* rubidium zinc iron oxide Rb₆ZnFeO₅ (space group Cm, #8): r2SCAN+U volume 22.5 Å³/atom
* N₂H₈Cu₃P₄O₁₂F₄ (space group P2₁/c, #14): r2SCAN+rVV10 shifted to the HSE06 gap refractive index at long wavelengths 1.60, electronic permittivity 2.57, refractive index at 589 nm 1.62, birefringence at long wavelengths 0.056, birefringence at 589 nm 0.064, Abbe number 37
* Mn₃P₂O₈ (space group P-1, #2): hybrid DFT (HSE06) computed band gap 4.61 eV
* intermetallic LaMgCu₂Zn₂ (space group P-3m1, #164): DFT (r2SCAN) states at the Fermi level per eV per atom of its element (La 5d) 1.60, states at the Fermi level per eV per atom of its element (La 4f) 0.11, states at the Fermi level per eV per atom of its element (Cu 3d) 0.094, states at the Fermi level per eV per atom of its element (Zn 3d) 0.010
* magnesium hafnium niobium nitride Mg₂HfNbN₄ (space group P2/m, #10): DFT (r2SCAN) interband ε2 (3 eV) 7.7, interband ε2 (5 eV) 3.5
* intermetallic Ti₂NiPtAl₂ (space group P-6m2, #187): DFT (r2SCAN) quadrupole coupling size (Ni) 6.71 MHz, highest NQR line (Ni) 3.35 MHz
* Li₄TeO₅ (space group P-1, #2): hybrid DFT (HSE06) computed band gap 4.90 eV
* C14H12ClN3OS (space group P-1): r2SCAN+rVV10 electrons per atom (filled shells, C 2p) 2.6, band centre from the valence band top (filled shells, C 2p) -5.22 eV, electrons per atom (filled shells, H 1s) 0.6, band centre from the valence band top (filled shells, H 1s) -6.09 eV, electrons per atom (filled shells, O 2p) 4.6, band centre from the valence band top (filled shells, O 2p) -3.61 eV
* intermetallic Hf₂In₄Ga (space group P4/mbm, #127): DFT (r2SCAN) colour CIELAB (L*) 78, colour CIELAB (a*) -1, colour CIELAB (b*) 0.00, colour CIELAB (C*) 1
* Dy3Co2Ge4 (space group C2/m): DFT (r2SCAN) nearest neighbours (Co–Ge) 2.34 Å, nearest neighbours (Dy–Co) 2.88 Å, nearest neighbours (Dy–Ge) 2.96 Å
* K3Ca2NpSe6 (space group C2/m): r2SCAN+rVV10 distance to the next valence band of its spin 0.08 eV
* Sr2RuAuN (space group P4/mmm): DFT (r2SCAN) quadrupole coupling size (Ru) 280 MHz, highest NQR line (Ru) 84.0 MHz, field gradient Vzz (N) -5.93 ×10²¹ V/m², field gradient's asymmetry (N) 0.00, quadrupole coupling size (N) 2.93 MHz, highest NQR line (N) 2.20 MHz